According to r²SCAN+rVV10 on rev-vdW-DF2 geometries, an ordered monolayer of the phosphonic acid C4H11O3P (R-PO(OH)2 → RPO3H* + ½ H2, R = butyl) on bare Rh(111) (4.02 molecules per nm², 1 per cell) (remark: not checked against measurements) has a grafting energy per molecule from the vapour onto the ungrafted surface (favourable when negative) of -2.04 eV and a work function of the unfunctionalized surface of 5.25 eV.

According to r²SCAN+rVV10 on rev-vdW-DF2 geometries, an ordered monolayer of the phosphonic acid C10H6F17O3P (R-PO(OH)2 → RPO3H* + ½ H2, R = 1H,1H,2H,2H-perfluorodecyl) on bare Ti(0001) surface (2.69 molecules/nm², 1 per cell) (remark: not checked against measurements; r2SCAN+rVV10's magnetism here may be an artefact; a packing that reacted further is lower, so the layer may not last; without spin, though the layer may be magnetic) has a grafting energy per molecule from the vapour onto the ungrafted surface (favourable when negative) of -5.40 eV.